Formula, Space group, Theory, Shear modulus μ [GPa], Elastic modulus [GPa]
SnCo3Ge2, No. 191, r2SCAN, 101, 252
MgSiAs2, Pna21, r2SCAN, 32, 82
Cu3GeTa2NbO11, No. 15, r2SCAN, 58, 159
Cu2Pb3O4, No. 128, r2SCAN+U, 11, 31
MoOF3, Cm, r2SCAN+U+rVV10, 43, 103
Ti2Sc, No. 191, r2SCAN, 53, 130
gamma-InSe, No. 160, r2SCAN+rVV10, 16, 40
Rh2LiAs, No. 225, r2SCAN, 76, 201
perovskite-type Rh3LaB, -, LDA, 74, 197
MnCaSiS4, No. 63, r2SCAN, 19, 50
K3VO4, Pnma, r2SCAN+U, 16, 43
Li2SnSe2Cl2, P-3m1, r2SCAN, 11, 27
Be8GeSi2As2Se7, No. 25, r2SCAN, 57, 139
AlBe2CuS4, No. 82, r2SCAN, 52, 132
Th4Pr3N7, No. 146, r2SCAN, 90, 229
Ru4Ba11KH24O3F, No. 83, r2SCAN, 28, 73
W5NbB3, No. 46, r2SCAN+rVV10, 182, 460
Hf8C3N4, No. 12, r2SCAN, 174, 421
Al2Ta3C, No. 213, r2SCAN, 134, 334
L12 In3Sc, -, r2SCAN, 24, 65
Heusler Pd2LiSi, -, r2SCAN, 50, 134
Al10Ga2NiMgSc, No. 99, r2SCAN, 58, 143
CsCl-type HgCa, -, r2SCAN+rVV10, 24, 62
Os3O8Br2, No. 139, r2SCAN+rVV10, 61, 152
RhTa13O34, P-1, r2SCAN+rVV10, 91, 232
V2O5, No. 84, r2SCAN+U, 47, 116
Mo4P3Te2, No. 166, r2SCAN+D4, 54, 131
IrCaSi, No. 62, r2SCAN, 59, 153
AgBaHSe, No. 129, r2SCAN, 22, 57
V3TiC4, No. 166, r2SCAN, 222, 536
C11H10BN2F3, No. 1, r2SCAN+rVV10, 4, 12
Na2MgCrO4, Pc, r2SCAN+U, 28, 74